{"formula": "amorphous SiO2 with an areal fluorine density of 4.1 atoms/nm²", "case": "etch step (*O)SiF3 + CF2(g) → SiF3-CF2-*O (CF2 inserting into the Si-O back bond; once the site has reacted with 1 HF), at a site with one Si that starts bonded to F at 1.56, F at 1.57, F at 1.57 and O at 1.61 Å, whose 1.61 Å bond breaks, 1.45 nm² cell", "xc": "transition-state theory on r²SCAN+rVV10", "remark": "this method missed its lab check on barriers; one patch of a glass that a learned potential made; one site of one small amorphous model; the surface is metastable, as it has a lower form", "log10 of the elementary-step rate per free surface site in s⁻¹ from the gas at p = 1 Torr and T = 25 °C": -4.1, "log10 of the elementary-step rate per free surface site in s⁻¹ from the gas at p = 1 Torr and T = 250 °C": -2.3, "log10 of the elementary-step rate per free surface site in s⁻¹ from the gas at p = 1 Torr and T = 600 °C": -1.2, "log10 of the rate constant in s⁻¹ for reaction from the adsorbed state at 25 °C": 2.7, "log10 of the rate constant in s⁻¹ for reaction from the adsorbed state at 250 °C": 5.6}
{"formula": "Si(001)-(2×1):H surface, apart from the reacting sites", "case": "reaction SiH4(g) → SiH3* + H* (dissociative adsorption) at the two atoms of one dimer (bare Si and bare Si), surface supercell of 2.36 nm²", "xc": "transition-state theory on RPBE//r²SCAN+rVV10", "remark": "r2SCAN+rVV10 missed its lab check on barriers", "common logarithm of the barrier-crossing frequency per free site, in s⁻¹, from the gas at 1 Torr and 400 °C": -0.2, "common logarithm of the barrier-crossing frequency per free site, in s⁻¹, from the gas at 1 Torr and 600 °C": 0.5, "common logarithm of the barrier-crossing frequency per free site, in s⁻¹, from the gas at 1 Torr and 800 °C": 1.1, "common logarithm of the barrier-crossing frequency per free site, in s⁻¹, from the gas at 1 Torr and 1000 °C": 1.4}
{"formula": "(2×1)-reconstructed Si0.5Ge0.5(100) surface with each dimer atom terminated by one hydrogen atom", "case": "etch step (*GeH)(*Si)2SiH + H2O(g) → (*GeH)(*Si)SiH(OH) + *SiH (H2O breaking the Si-Si back bond), target Si bound before the step to H at 1.49 Å, Ge at 2.46 Å and two Si neighbours at 2.35 and 2.36 Å, 2.36 Å bond severed, in-plane cell area 1.22 nm²", "xc": "transition-state theory on rev-vdW-DF2//r²SCAN+rVV10", "remark": "r2SCAN+rVV10 missed its lab check on barriers; one random arrangement of the alloy", "log10 of the elementary-step rate per free surface site in s⁻¹ from the gas at p = 1 Torr and T = 25 °C": -18.1, "log10 of the elementary-step rate per free surface site in s⁻¹ from the gas at p = 1 Torr and T = 250 °C": -9.4, "log10 of the elementary-step rate per free surface site in s⁻¹ from the gas at p = 1 Torr and T = 600 °C": -4.6, "log10 of the rate constant in s⁻¹ for reaction from the adsorbed state at 25 °C": -12.6, "log10 of the rate constant in s⁻¹ for reaction from the adsorbed state at 250 °C": -2.7}